DFT results

Task: estimate the PET-OMat-S (machine-learned potential) result for TiTa5 (space group P-6m2) (remark: doubtful: the cell and its end members may not have kept one structure).
Answer: energy of mixing from Ti and Ta in the P6/mmm structure -2.140 meV/atom